crystal & system & method & remark & result \\
\hline
hydroxylated m-HfO$_{2}$($\bar{1}$11) with 2.3 terminal and 2.3 bridging OH groups per nm² & band of the antisymmetric Hf-O stretch of O bonded to three Hf and Ti (mixed with the Hf-O stretch of O bonded to Hf and Ti; Ti-O stretch of O bonded to three Hf and Ti; one mode per cell) at the reacting site after the step O-H* + TiCl4 → O-TiCl3* + HCl, supercell cross-section 1.3 nm² & rev-vdW-DF2 & such values missed their lab check in r2SCAN+rVV10; the product may have lower forms; less sure, as it couples to atoms that were held & harm. freq. 515 cm-1 \\
α-cristobalite SiO2(101) with 4.9 single silanols per nm² & band of the O-H stretch of OH bonded to Ta (3 modes per cell) at the reacting site before the step Ta-O-H* + HfCl4 → Ta-O-HfCl3* + HCl (earlier: TaCl5 binds at O-H and loses Cl as HCl, then H2O replaces the grafted group's Cl with OH, releasing HCl (four times)), 1.6 nm² cell & rev-vdW-DF2 & such values missed their lab check in r2SCAN+rVV10 & intensity-weighted mean harmonic frequency 3697 cm-1 \\
A-lanthanum oxide & substitutional aluminum on the lanthanum site complexed with hydrogen in an interstitial position, charge +1, C1 but nearly Cs symmetry, local vibrational mode: the 3rd highest of 7, shared by the defect's Al and H & HSE06 at r2SCAN's lattice & its lab check passed, but had no case like this & harm. freq. 686 cm-1 \\
(0001)-oriented β-Si$_{3}$N$_{4}$ with 6.0 NH$_{2}$ and 6.0 NH surface species per nm² & band of the Si-N stretch of NH2 bonded to Si (mixed with the motion of the slab's own bonds; rock of NH2 bonded to Si; 8 modes per cell) at the reacting site after the step N-H* + MoCl5 → N-MoCl4* + HCl, supercell cross-section 1.5 nm² & r2SCAN+rVV10 & such values missed their lab check in r2SCAN+rVV10; other bonds also changed, which the equation doesn't show; the product may have lower forms & intensity-weighted mean harmonic frequency 885 cm-1; ν̃_harm with H replaced by ²H 809 cm-1 \\